Formula & Symmetry & Case & Method & Remark & Result \\
\hline
gas-phase reaction SiCl(OMe)3 → Si(OMe)3 + Cl & - & - & CCSD(T)//PBE0-D3(BJ) & - & BDE_298 500.7 kJ/mol \\
La-doped wurtzite GaN with La on 25% of cation sites & - & fully relaxed Ga$_{36}$La$_{12}$N$_{48}$ supercell, one special quasi-random structure & hybrid DFT (HSE06) & the same calculation in r2SCAN+rVV10 missed its lab check & high-frequency relative permittivity ε$_{∞}$ perpendicular to c 5.98; ε$_{zz}$^∞ (z ∥ c) 6.01 \\
CH$_{2}$ on C/Ir(111) at an C precoverage of 3.9 atoms/nm² & - & A = 1.03 nm² & rev-vdW-DF2 & an adsorbed state may be short-lived; the search may have missed a lower arrangement of the layer & net Bader charge of the adsorbate -0.14 e; work function shift upon adsorption -0.25 eV; highest adsorbate normal-mode frequency (harmonic approximation) 3040 cm^-1 \\
near-interface Si dangling bond with three C back-bonds at SiO$_{2}$/4H-SiC(1$\bar{1}$00) & - & d = 0.4 Å into 4H-SiC from interface 2 & hybrid DFT (HSE06) & one site in one model; a nearby site is lower; a lower state of another sort isn't counted; this method failed its lab check & vertical transition level for charge 0 to -1 above the VBM of 4H-SiC 3.42 eV; reorganization energy in the final charge state, q = 0 → -1 0.55 eV; vertical transition level for charge -1 to 0 above the VBM of 4H-SiC 2.06 eV; reorganization energy in the final charge state, q = -1 → 0 0.81 eV; ΔQ between the relaxed geometries of charge states 0 and -1 1.8 amu^½ Å \\
hexagonal TaReSi (tantalum rhenium silicide) & P$\bar{6}$2m, hexagonal & r2SCAN-relaxed structure & hybrid DFT (HSE06) & - & Fermi velocity averaged over the Fermi surface 3.47 ×10⁵ m/s \\
reaction Al(C2H5)(acac)* → Al(acac)* + C2H5* on Al-terminated θ-CuAl2(001) & - & acac: acetylacetonate & harmonic transition-state theory on r2SCAN+rVV10//rev-vdW-DF2 & the same calculation in rev-vdW-DF2 missed its lab check on barriers; the surface itself rearranges & log10 of the reverse rate coefficient in s⁻¹ per surface site at 300 °C, for unit coverages of the reacting species 8.9 \\
perovskite BaZrO$_{3}$:Ca (1 Ca_Ba per 8 f.u.) & - & stress-free, space group Pm, pseudocubic axes a ≤ b ≤ c & r2SCAN+rVV10 & not checked against measurements & a 4.172 Å; b 4.177 Å; c-axis length 4.191 Å; formula-unit volume 73.04 Å^3; mean octahedron–anion–octahedron bond angle 169.8 deg; largest departure of a unit-cell angle from 90° 0.1 deg \\
clean Ru(0001) & - & inhibitor layer of (dimethylamino)dimethyl(3,3,3-trifluoropropyl)silane (bound by SiMe2(C2H4CF3)(NMe2) → SiC7H15NF3* + ½ H2), supercell area of 1.57 nm² & rev-vdW-DF2//r2SCAN+rVV10 & r2SCAN+rVV10 missed its lab check on layers' densities and losses & differential reaction energy per molecule between coverages of 0 and 0.6 nm⁻² -1.38 eV; differential reaction energy per molecule between coverages of 0.6 and 1.3 nm⁻² -1.07 eV; differential reaction energy per molecule between coverages of 1.3 and 1.9 nm⁻² -0.88 eV; differential reaction energy per molecule between coverages of 1.9 and 2.5 nm⁻² 0.09 eV \\
clean Si(001)-2×1, strained by +3.0% in its plane & - & neutral Ge atom on Si's site, 2.51 nm² cell & r2SCAN+rVV10 & this method missed its lab check & layer-9-to-layer-6 segregation energy, negative values favour segregation 0.00 eV \\
atomic Cl on the Si-terminated tetragonal MoSi2(112) surface & - & Cl at 1.2 at./nm², strongest binding site & rev-vdW-DF2 & - & Cl vibrational frequency (lowest of three modes, frozen lattice) 48 cm^-1; wavenumber ν̃ of the second highest of three localised chlorine vibrations in a static lattice 74 cm^-1; wavenumber ν̃ of the highest of three localised chlorine vibrations in a static lattice 312 cm^-1 \\
InGaZnO$_{4}$ in the amorphous phase & - & O atom (bonded to 1 In and 2 Ga; to 2 In and 2 Ga without the defect; 2.40 Å from the defect) at an O vacancy holding two H (charge +2; as one H on metal and a hydroxyl; the missing O was bonded to 1 In and 2 Ga; nearest metals Ga at 1.9 Å, Ga at 2.1 Å, In at 2.3 Å, Zn at 2.9 Å and Zn at 3.1 Å) & DFT (r2SCAN) & such values missed their lab check; a learned potential made the glass; includes a lasting rearrangement of the glass & C_Q (e²qQ/h) of ¹⁷O 4.35 MHz; asymmetry parameter η of the electric field gradient tensor 0.27 \\
dissociation of adsorbed CHNH into adsorbed CH and NH on Si-terminated C49 TiSi$_{2}$(021) (lattice parameters a < c < b) & - & - & harmonic transition-state theory on r2SCAN+rVV10//rev-vdW-DF2 & the same calculation in rev-vdW-DF2 missed its lab check on barriers & lg(k$_{fwd}$/s⁻¹) at 200 °C 6.3; lg(k$_{fwd}$/s⁻¹) at 300 °C 7.5; lg(k$_{fwd}$/s⁻¹) at 400 °C 8.3; log10 of the reverse rate coefficient in s⁻¹ per surface site at 300 °C, for unit coverages of the reacting species -5.1 \\
electron-impact fragmentation of SbH$_{3}$ gas into the cation SbH$_{2}$⁺ and the atomic anion H⁻ & - & - & ωB97M-V//ωB97X-D3(BJ) & not checked against measurements & 0 K thermochemical threshold energy 10.65 eV \\
wurtzite AlN & P63mc & Re on Al's site, neutral, averaged over directions & r2SCAN + T-matrix and Boltzmann transport & this method missed its lab check & critical defect density n$_{c}$ for a 10% loss of lattice thermal conductivity (LTC) at 300 K 1.2e+18 cm^-3; critical defect density n$_{c}$ for a 50% loss of lattice thermal conductivity (LTC) at 300 K 2.8e+19 cm^-3 \\
O_i near the a-Al$_{2}$O$_{3}$/a-InGa$_{3}$Zn$_{2}$O$_{8}$ interface & - & 0.9 Å into the amorphous InGa3Zn2O8 from interface 2, bonded to 1 Al + 1 Ga + 1 O at charge +2, bonded to 1 Ga + 1 In + 1 Zn at charge -2 & HISS & one site in one model; includes a wider rearrangement of the stack; the defect moves or rebonds away from this site; not converged with the cell's size; its depth differs with its charge; the same calculation in HSE06 missed its lab check & defect level (0/-2) above E$_{V}$ of a-InGa$_{3}$Zn$_{2}$O$_{8}$ 2.17 eV \\
diamond cubic Si & Fd-3m & Zn on Si's site next to interstitial F, charge -1, C1 symmetry, local vibrational mode: the only one, mainly a stretch of Si-F & DFT (r2SCAN) & - & isotopic shift Δν in the harmonic approximation (³⁰Si relative to ²⁸Si at a site 1.63 Å from the F of the defect) -9.2 cm^-1 \\
adlayer of Cp on Si-terminated ZrSi2(021) (axes c < a < b) & - & A = 0.92 nm² & optB88-vdW//rev-vdW-DF2 & not checked against measurements & adsorbate formation energy averaged over the layer, 1.1 nm⁻², with chemical potentials set by CH$_{4}$(g) and H$_{2}$(g) 4.99 eV; adsorbate formation energy averaged over the layer, 2.2 nm⁻², with chemical potentials set by CH$_{4}$(g) and H$_{2}$(g) 5.13 eV; adsorbate formation energy averaged over the layer, 3.3 nm⁻², with chemical potentials set by CH$_{4}$(g) and H$_{2}$(g) 5.38 eV; adsorbate formation energy averaged over the layer, 4.4 nm⁻², with chemical potentials set by CH$_{4}$(g) and H$_{2}$(g) 5.57 eV \\
beta-Ga$_{2}$O$_{3}$ & - & (N$_\text{O}$–C$_\text{O}$) defect complex, charge +1, on the O site with 3 Ga at 1.84 to 1.94 Å, atom: N with 1 C at 1.30 Å and 2 Ga at 1.93 to 2.08 Å, part of the defect & HSE06 ΔSCF on r2SCAN geometries & such values missed their lab check & N 1s core-level shift with respect to N_O in the -1 charge state 2.84 eV \\
m-HfO$_{2}$ & - & Ag$_\text{i}$, charge +1, atom: O with 3 Hf at 2.12 to 2.19 Å and 1 Ag at 2.13 Å, 2.1 Å from the defect & r2SCAN ΔSCF & such values missed their lab check & O 1s core-level shift relative to the same site in the perfect crystal 0.35 eV; O 1s core-level binding energy shift relative to the average over O sites in the perfect crystal 0.10 eV; initial-state O 1s binding-energy shift with respect to the corresponding site in the pristine crystal 0.63 eV; final-state term of the O 1s CLS (referenced to the equivalent site in the defect-free bulk) -0.28 eV \\
hawleyite (CdS) & - & Al$_\text{i}$, Δμ$_{i}$ = 0 for all elements, relative to the elemental phases & rev-vdW-DF2 with HSE06 band edges & a lower state may be missing; an unsure finite-size correction; not checked against measurements & formation energy with the Fermi level at midgap -0.23 eV; energetically most favorable charge state, Fermi level halfway between VBM and CBM 3 e \\
reaction iPr-dad* → CH3CH(CH3)NCHCNCH(CH3)CH3* + H* on Si-terminated CoSi2(111) & - & iPr-dad: 1,4-diisopropyl-1,4-diazabutadiene & RPBE//rev-vdW-DF2 & not checked against measurements & ΔE of reaction with adsorbates at infinite separation -0.49 eV \\
an O vacancy near the interface of HfO2/SiO2 on Si(001) & - & 2.2 Å into the amorphous SiO2 from interface 4, the lower (001) face of Si against SiO2, at a site bonded to 2 Si & DFT (r2SCAN) & one site in one model; shallow levels aren't counted & charge state stable for all Fermi levels in the Si band gap 0.00 e \\
tetragonal CsRu$_{2}$As$_{2}$ (cesium ruthenium arsenide) & I4/mmm, tetragonal & r2SCAN-relaxed structure & r2SCAN+SOC + Boltzmann transport with a constant mean free path & not checked against measurements & orbital MR (B ⊥ I, Bλ = 100 T nm, three-axis average) 0.93 %; orbital MR (B ⊥ I, Bλ = 1000 T nm, three-axis average) 24 %; longitudinal Lorentz-force magnetoresistance Δρ/ρ$_{0}$ (three-axis mean, B × mean free path = 100 T nm) 0.11 %; longitudinal Lorentz-force magnetoresistance Δρ/ρ$_{0}$ (three-axis mean, B × mean free path = 1000 T nm) 1.5 % \\
electron-impact fragmentation of TaCl$_{2}$Br gas into the cation TaCl$_{2}$⁺ and the atomic anion Br⁻ & - & - & r2SCAN-D4//ωB97X-D3(BJ) & not checked against measurements; a ground state's spin is unsure & 0 K thermochemical threshold energy 8.52 eV \\
reactant adduct in the vapor-phase ligand-exchange step MoOF4 + AlCl3 → MoOClF3 + AlCl2F & - & singlet & r2SCAN-D4//ωB97X-D3(BJ) & not checked against measurements & ΔH(298 K) relative to separated reactants -54.3 kJ/mol \\
reaction Al(EtCp)(CH3)2* → Al(CH3)2* + (EtCp)* on Al-terminated RuAl(100) & - & - & harmonic transition-state theory on RPBE//rev-vdW-DF2 & - & lg(k$_{fwd}$/s⁻¹) at 200 °C 7.5; lg(k$_{fwd}$/s⁻¹) at 300 °C 8.3; lg(k$_{fwd}$/s⁻¹) at 400 °C 8.9; log10 of the reverse rate coefficient in s⁻¹ per surface site at 300 °C, for unit coverages of the reacting species 6.7; log10 γ at 300 °C, γ = reaction probability per gas-surface collision -9.6 \\
Ge & - & Cu$_\text{Ge}$, defect charge -3, concentration 1e20 cm⁻³, carrier-phonon scattering not included & r2SCAN + T-matrix and Boltzmann transport & this method missed its lab check on dopants that give free carriers; sensitive to a small gap between the defect's levels & lattice thermal conductivity suppression (1 − κ$_{L}$/κ$_{L}$,0) at 300 K 34 %; increase in inverse thermal conductivity at 300 K 8.5 m K/kW \\
gaseous MnH(CO) & - & name: carbonylhydridomanganese & ωB97M-V//ωB97X-D3(BJ) & not checked against measurements & vertical IP 7.35 eV; adiabatic ionization potential 6.73 eV \\
the gas-phase ion-pair formation e⁻ + CFClBrI → CFClI⁺ + Br⁻ + e⁻ & - & - & r2SCAN-D4//ωB97X-D3(BJ) & not checked against measurements & 0 K thermochemical threshold energy 6.94 eV \\
the transition state of the gas-phase protolysis WCl6 + N2H4 → W(NH2NH)Cl5 + HCl & - & singlet path & ωB97X-D3(BJ) & - & magnitude of the imaginary vibrational frequency 518 cm^-1; Σq_Hirshfeld (atoms of reactant 1) -0.16 e \\
Si-terminated MnP-type RhSi(001) with a flat, clean surface & - & cut with its top layer 0.73 Å above the next (Si) layer, primitive surface cell & PBEsol + Boltzmann transport & the same calculation in r2SCAN missed its lab check on pure metals & surface diffuseness 1 − p (0 = fully specular) 0.336; ⟨Δρ·d⟩ per surface, average over current directions, thick film 45.43 μΩ cm nm; (ρ − ρ$_{bulk}$)·d per surface of a thick film, current parallel to [010] 3.56 μΩ cm nm; (ρ − ρ$_{bulk}$)·d per surface of a thick film, current parallel to [100] 87.29 μΩ cm nm; degree of diffuse electron scattering 1 - p without relaxation (0 when purely specular) 0.365; dρ/d(1/t) per surface in the thick-film limit for specularity parameter p = 0 135.01 μΩ cm nm \\
electron-impact fragmentation of POCl gas into the cation PCl⁺ and the atomic anion O⁻ & - & - & r2SCAN-D4//ωB97X-D3(BJ) & not checked against measurements & 0 K thermochemical threshold energy 14.25 eV \\